Simulation summary

When a neutral vacancy on the Ag sublattice (V_Ag) (site 3 of 3) in Pt2Ag3 (P2/m, no. 10) (30-atom supercell, Pt-rich conditions) is calculated with TM (remark: doubtful: it includes the strain energy of another functional's geometry), the formation energy E_f is 1.57 eV.

We ran r²SCAN+D3(BJ) on a neutral O vacancy (site 5 of 10) in Sc4HfTiO10 (Cm) (48-atom cell, from the pure elements) and found that its formation energy E_f is 6.99 eV.

We ran hybrid DFT (HSE06) on a neutral Ru vacancy in RuIr3Co3 (P63/m) (28-atom cell, from the pure elements) (remark: doubtful: it includes the strain energy of another functional's geometry) and found that its formation energy E_f is 0.84 eV.

We ran DFT (PBEsol) on a neutral Pt-on-Nb antisite in NbPt5Pd2 (I4/mmm) (32-atom cell, from the pure elements) and found that its formation energy E_f is 2.70 eV.